Computed values

Compound  Case  Method  Remark  +1/0 transition level above the VBM of bixbyite In2O3 [eV]  Transition level below conduction band of bixbyite In2O3 (+1/0) [eV]  Thermodynamic charge-state transition energy (+1/0) measured from the valence band top of amorphous Al2O3 [eV]  E_CBM(a-Al2O3) − ε(+1/0) [eV]  +1/-1 transition level above the VBM of bixbyite In2O3 [eV]  Transition level below conduction band of bixbyite In2O3 (+1/-1) [eV]
interstitial H near the interface of amorphous Al2O3 on bixbyite In2O3(001)  7.3 Å into the bixbyite In2O3 from interface 1, bonded to 1 O at charge +1, bonded to 2 In at charge -1  HSE  one site in one model; one charge is only metastable; its depth differs with its charge; this method missed its lab check  5.33  -2.72  5.42  0.02  3.79  -1.19